DFT results

Q: What does r2SCAN+rVV10 give for an unsupported (100) nanosheet comprising 4 cationic layers of t-Hf₀.₅Zr₀.₅O₂ (P42/nmc) (hkl relative to a 3.6 Å × 3.6 Å × 5.2 Å cell, alternating Hf and Zr cation planes, unpassivated) (remark: not checked against measurements; the film left that phase as it relaxed, and what it became depends on the search)?
A: The cation layer 1 effective coordination number (layers numbered from the surface, mean of top and bottom) is 5.6 and the cation layer 2 effective coordination number (layers numbered from the surface, mean of top and bottom) is 6.45.

Task: estimate the r2SCAN+rVV10 result for a free-standing (001) slab of polar orthorhombic (Pca21) HfO₂ with 6 cation layers (ε_biaxial = +1.5%, 1 OH⁻(ads) on P+ and 1 H⁺(ads) on P− per cell of area 27 Å², polar axis ∥ [001]) (remark: not checked against measurements).
Answer: ECN of cation layer 1 from the P+ surface 5.5, ECN of cation layer 2 from the P+ surface 6.8, ECN of cation layer 3 from the P+ surface 6.8, ECN of cation layer 4 from the P+ surface 6.8, ECN of cation layer 5 from the P+ surface 6.6 and ECN of cation layer 6 from the P+ surface 5.7

Task: estimate the r2SCAN+rVV10 result for a free-standing (111) slab of polar orthorhombic (Pca21) ZrO₂ with 5 cation layers (polar axis along c, 1 HF adsorbed on each surface per 46 Å² cell) (remark: not checked against measurements; it may have no barrier to the lower form; only metastable).
Answer: ECN of cation layer 1 from the P+ surface 5.8, ECN of cation layer 2 from the P+ surface 6.6, ECN of cation layer 3 from the P+ surface 6.5, ECN of cation layer 4 from the P+ surface 6.4 and ECN of cation layer 5 from the P+ surface 5.9

Q: What does r2SCAN+rVV10 give for an isolated TiO₂(112) slab of 2 cation layers cleaved from bulk anatase (I41/amd) (clean slab) (remark: not checked against measurements; the film left that phase as it relaxed, and what it became depends on the search)?
A: The cation layer 1 effective coordination number (layers numbered from the surface, mean of top and bottom) is 4.2.